At the r2SCAN+U level, triclinic AsLiMnO₅ (No. 2) (calculated at 600 K) shows a 50% quantile of the κ_L-weighted phonon frequency distribution for a 100 nm grain size of 97 cm-1 and a 90% quantile of the κ_L-weighted phonon frequency distribution for a 100 nm grain size of 520 cm-1.
At the r2SCAN+rVV10 level, orthorhombic CoFeS₂ (No. 39) (calculated at 600 K) shows a 50% quantile of the κ_L-weighted phonon frequency distribution for a 100 nm grain size of 61 cm-1 and a 90% quantile of the κ_L-weighted phonon frequency distribution for a 100 nm grain size of 123 cm-1.
At the DFT-r2SCAN level, tetragonal BeN₄Si₂Zn (No. 82) (calculated at 600 K) shows a 50% quantile of the κ_L-weighted phonon frequency distribution for a 100 nm grain size of 153 cm-1 and a 90% quantile of the κ_L-weighted phonon frequency distribution for a 100 nm grain size of 470 cm-1.
At the DFT-r2SCAN level, Zn3Ti2O7 (Cmc21) (at 300 K) shows a 50% quantile of the κ_L-weighted phonon frequency distribution for a 100 nm grain size of 75 cm-1 and a 90% quantile of the κ_L-weighted phonon frequency distribution for a 100 nm grain size of 282 cm-1.
According to r2SCAN+U, rhombohedral B₂MnO₆Sn (No. 148) (calculated at 600 K) has a 50% quantile of the κ_L-weighted phonon frequency distribution for a 100 nm grain size of 101 cm-1 and a 90% quantile of the κ_L-weighted phonon frequency distribution for a 100 nm grain size of 257 cm-1.
At the DFT-r2SCAN level, orthorhombic PRhTe (No. 61) (calculated at 300 K) shows a 50% quantile of the κ_L-weighted phonon frequency distribution for a 100 nm grain size of 89 cm-1 and a 90% quantile of the κ_L-weighted phonon frequency distribution for a 100 nm grain size of 145 cm-1.
At the DFT-r2SCAN level, RhAsTe (P213) (at 600 K) shows a 50% quantile of the κ_L-weighted phonon frequency distribution for a 100 nm grain size of 84 cm-1 and a 90% quantile of the κ_L-weighted phonon frequency distribution for a 100 nm grain size of 170 cm-1.
According to r2SCAN+rVV10, monoclinic Se₃Sn₂Te (No. 6) (calculated at 600 K) has a 50% quantile of the κ_L-weighted phonon frequency distribution for a 100 nm grain size of 50 cm-1 and a 90% quantile of the κ_L-weighted phonon frequency distribution for a 100 nm grain size of 95 cm-1.
At the DFT-r2SCAN level, wurtzite-stannite Ag₂GeS₄Zn (calculated at 300 K) shows a 50% quantile of the κ_L-weighted phonon frequency distribution for a 100 nm grain size of 38 cm-1 and a 90% quantile of the κ_L-weighted phonon frequency distribution for a 100 nm grain size of 148 cm-1.
According to DFT-r2SCAN, tetragonal CuAlCl₄ (cuprous tetrachloroaluminate) (No. 112) (calculated at 300 K) has a 50% quantile of the κ_L-weighted phonon frequency distribution for a 100 nm grain size of 28 cm-1 and a 90% quantile of the κ_L-weighted phonon frequency distribution for a 100 nm grain size of 57 cm-1.
According to DFT-r2SCAN, α-trilithium hexahydroaluminate (calculated at 300 K) has a 50% quantile of the κ_L-weighted phonon frequency distribution for a 100 nm grain size of 121 cm-1 and a 90% quantile of the κ_L-weighted phonon frequency distribution for a 100 nm grain size of 192 cm-1.
According to r2SCAN+rVV10, monoclinic I₃La₂N (No. 12) (calculated at 600 K) has a 50% quantile of the κ_L-weighted phonon frequency distribution for a 100 nm grain size of 39 cm-1 and a 90% quantile of the κ_L-weighted phonon frequency distribution for a 100 nm grain size of 142 cm-1.
At the r2SCAN+U level, monoclinic NiO₆Sr₂Te (No. 14) (calculated at 300 K) shows a 50% quantile of the κ_L-weighted phonon frequency distribution for a 100 nm grain size of 71 cm-1 and a 90% quantile of the κ_L-weighted phonon frequency distribution for a 100 nm grain size of 265 cm-1.
At the DFT-r2SCAN level, triclinic Bi₆O₂₀P₄Sr (No. 2) (calculated at 300 K) shows a 50% quantile of the κ_L-weighted phonon frequency distribution for a 100 nm grain size of 42 cm-1 and a 90% quantile of the κ_L-weighted phonon frequency distribution for a 100 nm grain size of 260 cm-1.
At the r2SCAN+U level, trigonal AgAlF₆Ni (No. 163) (calculated at 300 K) shows a 50% quantile of the κ_L-weighted phonon frequency distribution for a 100 nm grain size of 62 cm-1 and a 90% quantile of the κ_L-weighted phonon frequency distribution for a 100 nm grain size of 252 cm-1.
According to r2SCAN+rVV10, monoclinic BiRb₂Se₄Y (No. 10) (calculated at 600 K) has a 50% quantile of the κ_L-weighted phonon frequency distribution for a 100 nm grain size of 44 cm-1 and a 90% quantile of the κ_L-weighted phonon frequency distribution for a 100 nm grain size of 109 cm-1.
According to DFT-r2SCAN, CaCN2 (R-3m) (at 600 K) has a 50% quantile of the κ_L-weighted phonon frequency distribution for a 100 nm grain size of 128 cm-1 and a 90% quantile of the κ_L-weighted phonon frequency distribution for a 100 nm grain size of 228 cm-1.
At the DFT-r2SCAN level, cubic PRhS (No. 198) (calculated at 300 K) shows a 50% quantile of the κ_L-weighted phonon frequency distribution for a 100 nm grain size of 127 cm-1 and a 90% quantile of the κ_L-weighted phonon frequency distribution for a 100 nm grain size of 275 cm-1.
At the r2SCAN+rVV10 level, WMoTe2Se2 (P-6m2) (at 300 K) shows a 50% quantile of the κ_L-weighted phonon frequency distribution for a 100 nm grain size of 74 cm-1 and a 90% quantile of the κ_L-weighted phonon frequency distribution for a 100 nm grain size of 114 cm-1.
At the DFT-r2SCAN level, tetragonal LaOSbZn (No. 129) (calculated at 600 K) shows a 50% quantile of the κ_L-weighted phonon frequency distribution for a 100 nm grain size of 61 cm-1 and a 90% quantile of the κ_L-weighted phonon frequency distribution for a 100 nm grain size of 329 cm-1.
According to DFT-r2SCAN, monoclinic CrMn₂SSe₃ (No. 8) (calculated at 600 K) has a 50% quantile of the κ_L-weighted phonon frequency distribution for a 100 nm grain size of 57 cm-1 and a 90% quantile of the κ_L-weighted phonon frequency distribution for a 100 nm grain size of 125 cm-1.
At the r2SCAN+U level, tetragonal F₇KNi₂Rb₂ (No. 139) (calculated at 300 K) shows a 50% quantile of the κ_L-weighted phonon frequency distribution for a 100 nm grain size of 66 cm-1 and a 90% quantile of the κ_L-weighted phonon frequency distribution for a 100 nm grain size of 257 cm-1.
According to DFT-r2SCAN, orthorhombic AuCrSe₃Sn (No. 63) (calculated at 300 K) has a 50% quantile of the κ_L-weighted phonon frequency distribution for a 100 nm grain size of 42 cm-1 and a 90% quantile of the κ_L-weighted phonon frequency distribution for a 100 nm grain size of 125 cm-1.
At the r2SCAN+U level, rhombohedral MgNi₄O₈ (No. 166) (calculated at 300 K) shows a 50% quantile of the κ_L-weighted phonon frequency distribution for a 100 nm grain size of 146 cm-1 and a 90% quantile of the κ_L-weighted phonon frequency distribution for a 100 nm grain size of 322 cm-1.